DFT results

1. thermal ALD of RhAl on Al/Rh-terminated RhAl(110) from Rh(C2H4)2Cp, then Al(CH3CH(CH2)CH3)3, doses: 10 Pa for 2 s then 100 Pa for 10 s, with 5 s purges: a mean-field microkinetic model on RPBE//rev-vdW-DF2 (worse than guessing on published processes) (remark: this model missed its lab check; the model has no sink for the precursor's carbon, so any that stays limits growth; no growth of RhAl; that may be false, as this functional puts deposition too far uphill) net Al deposition per ALD cycle at 400 °C 0.00 atoms/nm², net Rh deposition per ALD cycle at 400 °C 0.00 atoms/nm²
2. bare Mo(110), ordered monolayer of the phosphonic acid C2H7O3P (R-PO(OH)2 → RPO3H* + ½ H2, R = ethyl), 4.09 molecules per nm², 2 per cell: rev-vdW-DF2 (remark: this kind of calculation missed its lab check; such changes were mostly too negative) work function shift ΔΦ on coating -2.60 eV
3. free-standing ZrO2 slab (parent phase: polar orthorhombic Pca21, orientation: (011), cation layers: 8), polarization along c, H2O adsorbed on both sides, 2 per side per 38 Å² surface cell: r2SCAN+rVV10 (remark: not checked against measurements; it may have no barrier to the lower form; only metastable) avg. bond length (cation layer no. 1 from the +P surface) 2.123 Å, avg. bond length (cation layer no. 2 from the +P surface) 2.154 Å, avg. bond length (cation layer no. 3 from the +P surface) 2.126 Å, avg. bond length (cation layer no. 4 from the +P surface) 2.132 Å, avg. bond length (cation layer no. 5 from the +P surface) 2.129 Å, avg. bond length (cation layer no. 6 from the +P surface) 2.138 Å
4. the gas-phase dissociation BH3(AsH3)⁺ → BH2(AsH3)⁺ + H: ωB97M-V//ωB97X-D3(BJ) (remark: not checked against measurements) fragmentation energy at 0 K 1.02 eV
5. sinoite (Si2N2O), Si vacancy (V_Si), total magnetization (μB): 1 for q = -1, 0 for q = -2, metastable minimum for q = -1: r2SCAN meta-GGA (remark: one charge is never the lowest (negative U); such values missed their lab check) Franck–Condon relaxation energy in charge state -1 after a vertical transition from charge state -2 0.58 eV, Huang–Rhys factor in charge state -1, starting from the geometry of charge state -2 8.0, ħΩ (charge -1, -1/-2 configuration coordinate) 55 meV, Franck–Condon relaxation energy in charge state -2 after a vertical transition from charge state -1 1.08 eV, Huang–Rhys factor in charge state -2, starting from the geometry of charge state -1 15, ħΩ (charge -2, -1/-2 configuration coordinate) 63 meV
6. ordered In0.125Al0.875N (space group No. 8), interstitial Mo atom (Mo_i), alloy with ordered site occupancies: r2SCAN meta-GGA (remark: the spin is unsure; a lower state may be missing) number of unpaired electrons (q = +3) 3, number of unpaired electrons (q = +2) 2, number of unpaired electrons (q = +1) 1, number of unpaired electrons (q = 0) 0.0, Mo site-projected magnetic moment inside the PAW augmentation sphere, defect charge +3 2.17 Bohr magnetons, Mo site-projected magnetic moment inside the PAW augmentation sphere, defect charge +2 1.46 Bohr magnetons
7. strained Ge(001)-2x1:H (−3.0% in-plane, negative for compression), reaction H* + H* → H2(g) (recombinative desorption) at neighbouring atoms of two dimers in one row (Ge-H and Ge-H), 2.41 nm² supercell: transition-state theory on rev-vdW-DF2//r2SCAN+rVV10 (remark: r2SCAN+rVV10 missed its lab check on barriers) decadic logarithm of the kinetic constant for passing over the barrier, k in s⁻¹, at 300 °C 3.6, decadic logarithm of the kinetic constant for passing over the barrier, k in s⁻¹, at 400 °C 5.3, decadic logarithm of the kinetic constant for passing over the barrier, k in s⁻¹, at 500 °C 6.5
8. gas-phase dissociative ionization e⁻ + Ru(PMe3) → Ru⁺ + PMe3 + 2 e⁻: ωB97M-V//ωB97X-D3(BJ) (remark: not checked against measurements; an atom's spin-orbit lowering may be too small) thermochemical threshold at 0 K 8.49 eV